Computed values

Compound & Symmetry & Case & observed & Functional & Result \\
\hline
rhombohedral Br2 Cl2 Cs1 Lu1 & R3m & under 0.5 GPa & - & HSE06@PBE & computed smallest direct gap 5.902 eV \\
rhombohedral Cd1 In4 P4 S1 & R3m & +2% biaxial strain in (0001), no Poisson relaxation & - & hybrid DFT (HSE06) & computed smallest direct gap 1.160 eV; strain energy 9.965 meV per atom; avg. in-plane stress (+ = tension) 3.026 GPa \\
triclinic As4 Cd1 Ge2 Mg1 & P1 & - & - & hybrid DFT (HSE06) & computed smallest direct gap 0.986 eV \\
monoclinic In2 O3 & C2/m & -3% (001) biaxial strain & unstrained In2 O3 (cubic, Ia-3): band gap 2.8 eV & hybrid DFT (HSE06) & computed smallest direct gap 2.351 eV \\
monoclinic Au1 Sb1 Te1 & C2/c & - & - & HISS & computed smallest direct gap 1.089 eV \\
orthorhombic Nb2 O7 Sr2 & Cmc2_1 & ε_[100] = -2%, uniaxial & unstrained Nb2 O7 Sr2 (layered perovskite, Cmc21): band gap 3.9 eV & hybrid DFT (HSE06) & computed smallest direct gap 4.604 eV \\
Ba2Mg2As2O & I4/mmm & - & - & DFT (PBEsol) & computed smallest direct gap 0.325 eV \\
In2HfSiO7 & Cm & -0.8% uniaxial strain along [001] & - & GW (G0W0@HSE06) & computed smallest direct gap 5.232 eV \\